- fourth transition state in the aqueous cleavage of the Si-N bond of Si(NH2)3-NH2 (a cluster model of silicon nitride) by acid hydrolysis with H3O⁺, 6 further explicit waters, etchant at 1 mol/L, associative path; at this point: Si-N breaks: ωB97M-V/SMD//B3LYP-D4 Si-N Wiberg bond order (bond to the leaving group) 0.06, IAO partial charge of the central Si 1.81 e, intrinsic atomic orbital (IAO) charge of the departing nitrogen -0.86 e
- polar orthorhombic (Pca21) ZrO2 with Nd on 6.25% of the cation sites and compensating vacancies on 1.56% of the O sites, (001) film at -2% biaxial strain, one quasi-random Zr30Nd2O63 cell, uniform polarization reversal with oxygen crossing the cation planes, through Pbcm: r²SCAN+rVV10 (remark: not checked against measurements) switching barrier Eb 116.5 meV per formula unit, end-point energy difference of the switching path (final minus initial) at fixed dopant arrangement 3.9 meV per formula unit, half the switched polarization along c 64.1 μC/cm2